Cd2RuH6 (Fm-3m, no. 225) by r2SCAN => electron DOS mass mde 2.6 m0, Nc at room temperature 1.1e+20 cm⁻³, gap to the next-higher conduction band 0.63 eV, effective mass of holes 3.4 m0, hole DOS effective mass 20 m0, effective DOS Nv (T = 300 K) 2.2e+21 cm⁻³
CdZnSi2As4 (I-4) by r2SCAN => electron DOS mass mde 0.11 m0, Nc at room temperature 8.5e+17 cm⁻³, gap to the next-higher conduction band 0.19 eV, effective mass of holes 0.43 m0, hole DOS effective mass 0.58 m0, effective DOS Nv (T = 300 K) 1.1e+19 cm⁻³
RuC4O4I2 (C2/c, no. 15) by r2SCAN+rVV10 => electron DOS mass mde 4.8 m0, Nc at room temperature 2.6e+20 cm⁻³, gap to the next-higher conduction band 0.08 eV, effective mass of holes 5.9 m0, hole DOS effective mass 12 m0, effective DOS Nv (T = 300 K) 1.1e+21 cm⁻³
PaAlMg2S6 (R3, no. 146) by r2SCAN => electron DOS mass mde 2.7 m0, Nc at room temperature 1.1e+20 cm⁻³, gap to the next-higher conduction band 0.07 eV, effective mass of holes 1.8 m0, hole DOS effective mass 5.5 m0, effective DOS Nv (T = 300 K) 3.3e+20 cm⁻³
ErNa3Cl6 (P21/c, no. 14) by r2SCAN+rVV10 => electron DOS mass mde 11 m0, Nc at room temperature 9e+20 cm⁻³, gap to the next-higher conduction band 0.00 eV, effective mass of holes 3.9 m0, hole DOS effective mass 4.6 m0, effective DOS Nv (T = 300 K) 2.5e+20 cm⁻³
NpY3Ca2N6 (C2/m, no. 12) by r2SCAN => electron DOS mass mde 0.58 m0, Nc at room temperature 1.1e+19 cm⁻³, energy separation to the next conduction band of the same spin 0.48 eV, effective mass of holes 2.9 m0, hole DOS effective mass 3.8 m0, effective DOS Nv (T = 300 K) 1.8e+20 cm⁻³
HfInCuSe3 (P21/m, no. 11) by r2SCAN => electron DOS mass mde 1.1 m0, Nc at room temperature 2.9e+19 cm⁻³, gap to the next-higher conduction band 0.15 eV, effective mass of holes 1.4 m0, hole DOS effective mass 3.3 m0, effective DOS Nv (T = 300 K) 1.5e+20 cm⁻³
K2Na2P4O12·2H2O (P-1) by r2SCAN => electron DOS mass mde 0.54 m0, Nc at room temperature 9.8e+18 cm⁻³, gap to the next-higher conduction band 1.09 eV, effective mass of holes 48 m0, hole DOS effective mass 13 m0, effective DOS Nv (T = 300 K) 1.2e+21 cm⁻³
CrBeCs2S4 (Fddd, no. 70) by r2SCAN+rVV10 => electron DOS mass mde 14 m0, Nc at room temperature 1.3e+21 cm⁻³, energy separation to the next conduction band of the same spin 0.00 eV, effective mass of holes 7.5 m0, hole DOS effective mass 7.5 m0, effective DOS Nv (T = 300 K) 5.1e+20 cm⁻³
Cs2ZrI6O18 (R-3, no. 148) by r2SCAN => electron DOS mass mde 4.9 m0, Nc at room temperature 2.7e+20 cm⁻³, gap to the next-higher conduction band 0.05 eV, effective mass of holes 3.3 m0, hole DOS effective mass 3.3 m0, effective DOS Nv (T = 300 K) 1.5e+20 cm⁻³
K2RbAsO4 (I-42m, no. 121) by r2SCAN => electron DOS mass mde 0.46 m0, Nc at room temperature 7.8e+18 cm⁻³, gap to the next-higher conduction band 3.13 eV, effective mass of holes 8.3 m0, hole DOS effective mass 14 m0, effective DOS Nv (T = 300 K) 1.3e+21 cm⁻³
PdFr2F5 (P4/mmm, no. 123) by r2SCAN => electron DOS mass mde 5.7 m0, Nc at room temperature 3.4e+20 cm⁻³, energy separation to the next conduction band of the same spin 0.12 eV, effective mass of holes 0.57 m0, hole DOS effective mass 5.2 m0, effective DOS Nv (T = 300 K) 3e+20 cm⁻³
CrGaF4 (C2/c, no. 15) by r2SCAN+U => electron DOS mass mde 3.6 m0, Nc at room temperature 1.7e+20 cm⁻³, energy separation to the next conduction band of the same spin 0.40 eV, effective mass of holes 1.8 m0, hole DOS effective mass 3.8 m0, effective DOS Nv (T = 300 K) 1.8e+20 cm⁻³
HgZnS2 (Cm) by r2SCAN => electron DOS mass mde 0.12 m0, Nc at room temperature 1e+18 cm⁻³, gap to the next-higher conduction band 1.42 eV, effective mass of holes 0.57 m0, hole DOS effective mass 0.89 m0, effective DOS Nv (T = 300 K) 2.1e+19 cm⁻³
MnSr2KBr8 (P2/m, no. 10) by r2SCAN+U+rVV10 => electron DOS mass mde 7.9 m0, Nc at room temperature 5.6e+20 cm⁻³, energy separation to the next conduction band of the same spin 2.83 eV, effective mass of holes 8.3 m0, hole DOS effective mass 8.2 m0, effective DOS Nv (T = 300 K) 5.9e+20 cm⁻³
Zn2CuTl3F9 (C2/m, no. 12) by r2SCAN => electron DOS mass mde 3.8 m0, Nc at room temperature 1.8e+20 cm⁻³, energy separation to the next conduction band of the same spin 3.03 eV, energy distance to the bottom of the conduction band of opposite spin 2.96 eV, effective mass of holes 3.9 m0, hole DOS effective mass 2.7 m0